First-principles data

r2SCAN+rVV10 predicts that Na2TlLaBr6 [R3, #146] has an average QTAIM charge of Na of 0.88 e, an average QTAIM charge of Tl of 0.71 e, an average QTAIM charge of La of 2.02 e and an average QTAIM charge of Br of -0.75 e.
r2SCAN+rVV10 gives ordered K0.5Na0.5ScCl4 [P2/m, #10] an average QTAIM charge of K of 0.85 e, an average QTAIM charge of Na of 0.89 e, an average QTAIM charge of Sc of 2.03 e and an average QTAIM charge of Cl of -0.73 e.